Simulation summary

## cubic Y2O3 [Ia-3], Hf on Y's site next to interstitial H, charge -1, spin 1/2, on the Y site with 6 O at a mean 2.28 Å, about C1 symmetry, nucleus: H with 4 Y at 2.28 to 2.37 Å and 5 O at 2.54 to 2.61 Å, part of the defect, 4.23 Å from the atom with the most spin
r2SCAN on HSE06 geometries results
isotropic ¹H hyperfine coupling a: 0.18 MHz
axial ¹H hyperfine coupling b (A∥ = a + 2b): 0.39 MHz
net spin on the atom (in its Voronoi cell): 0.000 electrons